Simulation summary

PBEsol gives ordered KCaAs0.5P0.5 in #115 (remark: without LO-TO splitting) a highest-frequency Γ mode without LO–TO splitting of 208 cm⁻¹.

PBEsol predicts that ScAu4Zn3 in #123 has a volume of 16 Å^3/atom.

r2SCAN gives ordered Hg0.2Mg0.8S0.2Te0.8 in #160 an E_form of -1.0 eV/atom.

WC gives NaZn2GaO4 in #121 a direction-averaged hole mass m_h (harmonic mean) of 0.669 m₀, a modulus of rigidity (Hill average) of 27.84 GPa, a VRH Young's modulus of 76.69 GPa, a C11 of 174.9 GPa, a C12 of 94.40 GPa and a C13 of 108.2 GPa.